Calculated properties

## orthorhombic VSbO₄ (space group Pnna, No. 52)
r²SCAN+rVV10 results
ρ_calc: 5.34 g cm⁻³
ΔE vs. competing phases: 33 meV atom⁻¹
cohesive energy E_c: 5.30 eV per atom
experiment: VSbO4 (P42/mnm): density = 5.98 g/cm³